Calculated properties

With HSE06 on r2SCAN geometries, we obtain for an H atom (neighbours In at 1.92 Å (which has 5 O), In at 2.03 Å (5 O); nearest O at 2.63 and 2.64 Å) at an O vacancy holding two H (charge +2; as one H on metal and a hydroxyl; the missing O was bonded to 3 In and 1 Zn; nearest metals In at 2.1 Å, In at 2.1 Å, Zn at 2.5 Å, In at 2.6 Å and Zn at 3.2 Å) in amorphous In-Ga-Zn oxide (In:Ga:Zn = 2:1:3) (remark: such values missed their lab check, which had only other elements; a learned potential made the glass) a quadrupole coupling C_Q of ²H of 0.058 MHz and a field-gradient asymmetry η of 0.02.
Calculations on an H atom (neighbours In at 1.95 Å (which has 5 O), In at 1.98 Å (5 O), In at 2.18 Å (5 O); nearest O at 2.74 and 2.74 Å) at an O vacancy holding one H (charge +1; as H on metal; the missing O was bonded to 3 In; nearest metals In at 1.9 Å, In at 2.0 Å, In at 2.1 Å, In at 3.6 Å and In at 3.7 Å) in a-InZnO (In:Zn = 5:1) with r²SCAN (remark: such values missed their lab check, which had only other elements; a learned potential made the glass) yield a quadrupole coupling C_Q of ²H of 0.041 MHz and a field-gradient asymmetry η of 0.87.
With LAK on r2SCAN geometries, we obtain for an H atom (of a hydroxyl; nearest O at 0.982 and 2.87 Å; its O has Zn at 1.98 Å (which has 4 O), Zn at 2.01 Å (4 O), Zn at 2.07 Å (4 O); H at 1.53 Å) at two interstitial H from a split H2 (charge 0; as one H on metal and a hydroxyl; the metals nearest to either H are Zn at 1.7 Å, Zn at 1.7 Å, Zn at 2.3 Å, Zn at 2.4 Å and Zn at 2.6 Å) in a-InZnO (In:Zn = 1:5) (remark: such values missed their lab check, which had only other elements; a learned potential made the glass) a quadrupole coupling C_Q of ²H of 0.247 MHz and a field-gradient asymmetry η of 0.06.
Calculations on an H atom (neighbours In at 1.85 Å (which has 5 O), In at 2.03 Å (5 O); nearest O at 2.44 and 2.55 Å) at interstitial H (charge -1; as H on metal; nearest metals In at 1.8 Å, In at 2.0 Å, Ga at 3.2 Å, Zn at 3.3 Å and Ga at 3.5 Å) in amorphous In-Ga-Zn oxide (In:Ga:Zn = 3:1:1) with r²SCAN (remark: such values missed their lab check, which had only other elements; a learned potential made the glass; usually not the lowest form at this charge) yield a quadrupole coupling C_Q of ²H of 0.042 MHz and a field-gradient asymmetry η of 0.55.
Calculations on an H atom (neighbours Ga at 1.61 Å (which has 3 O), In at 2.14 Å (5 O); nearest O at 2.39 and 2.48 Å) at an O vacancy holding one H (charge -1; as H on metal; the missing O was bonded to 3 In and 1 Ga; nearest metals Ga at 1.9 Å, In at 2.4 Å, In at 2.6 Å, In at 2.7 Å and In at 3.1 Å) in a-InGaO (In:Ga = 1:1) with HSE06 on r2SCAN geometries (remark: such values missed their lab check, which had only other elements; a learned potential made the glass; it may ionize in a larger cell; metals trap two of the electrons, and in HSE06 such forms are almost never as stable as charge +1; includes a lasting rearrangement of the glass) yield a quadrupole coupling C_Q of ²H of 0.063 MHz and a field-gradient asymmetry η of 0.47.
Calculations on an H atom (of a hydroxyl; nearest O at 0.990 and 1.65 Å; its O has Ga at 1.89 Å (which has 4 O), Zn at 2.09 Å (4 O), Zn at 2.45 Å (5 O)) at interstitial H (charge -1; as a hydroxyl; nearest metals Ga at 2.2 Å, Ga at 2.2 Å, Zn at 2.4 Å, Ga at 2.9 Å and Ga at 3.1 Å) in a-GaZnO (Ga:Zn = 2:1) with HSE06 on r2SCAN geometries (remark: such values missed their lab check, which had only other elements; a learned potential made the glass; metals trap two of the electrons) yield a quadrupole coupling C_Q of ²H of 0.210 MHz and a field-gradient asymmetry η of 0.13.
Calculations on an H atom (neighbours In at 1.79 Å (which has 4 O), In at 2.06 Å (5 O); nearest O at 2.47 and 2.64 Å) at interstitial H (charge -1; as H on metal; nearest metals In at 1.8 Å, In at 2.1 Å, Ga at 2.7 Å, Ga at 2.8 Å and In at 3.2 Å) in amorphous In-Ga-Zn oxide (In:Ga:Zn = 2:3:1) with r²SCAN (remark: such values missed their lab check, which had only other elements; a learned potential made the glass; the structure isn't a minimum in HSE06; usually not the lowest form at this charge; includes a lasting rearrangement of the glass) yield a quadrupole coupling C_Q of ²H of 0.056 MHz and a field-gradient asymmetry η of 0.32.
With r²SCAN, we obtain for an H atom (of a hydroxyl; nearest O at 0.971 and 2.40 Å; its O has In at 2.08 Å (which has 5 O), In at 2.29 Å (6 O), In at 2.44 Å (6 O)) at interstitial H (charge -1; as a hydroxyl; nearest metals In at 2.6 Å, In at 2.7 Å, In at 3.2 Å, In at 3.2 Å and In at 3.4 Å) in a-InZnO (In:Zn = 1:1) (remark: such values missed their lab check, which had only other elements; a learned potential made the glass; it may ionize in a larger cell; metals trap two of the electrons, and in HSE06 such forms are almost never as stable as charge +1) a quadrupole coupling C_Q of ²H of 0.285 MHz and a field-gradient asymmetry η of 0.02.